Calculated properties

Within LAK, Sr4NbSb3O14 (Cm, no. 8) (remark: doubtful: it includes the strain energy of another functional's geometry) is found to have an energy relative to the composition-weighted average of Sr2Nb2O7 and Sr2Sb2O7 in their Cmc21 forms of -6.321 meV per atom.
Within PBEsol, Sr2NbSbO7 (Cm) (remark: doubtful: the cell and its end members may not have kept one structure) is found to have an energy relative to the composition-weighted average of Sr2Nb2O7 and Sr2Sb2O7 in their Cmc21 forms of -13.14 meV per atom.